Simulation summary

At the PBEsol on HSE06 geometries level, the titanium-tin pair (TiHf–SnHf) in monoclinic hafnium oxide (charge -1, spin 1/2, about C1 symmetry, nucleus: Ti with 7 O at 2.02 to 2.28 Å, part of the defect and with the most spin) (remark: not checked against measurements) shows a quadrupole coupling eQVzz/h of ⁴⁷Ti of -54.9 MHz. According to LAK on r2SCAN+rVV10 geometries, 2H-MoSe2 (P63/mmc) with Br on 2.08% of the Se sites (6.7×10²⁰ cm⁻³) (bulk layered crystal, periodic array of neutral dopants, at the undoped r2SCAN+rVV10 lattice, no spin-orbit coupling) (remark: not checked against measurements) has a shift on doping of the lowest level into which the conduction band edge splits of -0.124 eV, a spectral weight of the lowest level into which the conduction band edge splits of 44 %, a shift on doping of the second-lowest level into which the conduction band edge splits of -0.014 eV and a spectral weight of the second-lowest level into which the conduction band edge splits of 44 %.